Computed values

Within transition-state theory on rev-vdW-DF2//r²SCAN+rVV10 (no better than guessing on published processes), the initial uptake of MoCl5 after the inhibitor isopropanol (100 Pa; a layer with a one-molecule gap in each cell wherever it stays) on uncovered W(110) vs. NH₂/NH-terminated amorphous Si₃N₄ (4.3 and 4.3 per nm² respectively) (P_prec = 10 Pa) (remark: this method missed its lab check on sticking probabilities; first steps on ideal surfaces, not a film's selectivity; one patch of a glass that a learned potential made; the slab has a lower form; this approach missed its lab check on selectivity; uptake on Si3N4 is rough; uptake on W(110) is rough) is found to have a base-10 logarithm of the uptake rate on W(110) relative to Si₃N₄ at 250 °C of 0.0 and a base-10 logarithm of the uptake rate on W(110) relative to Si₃N₄ at 400 °C of 0.5.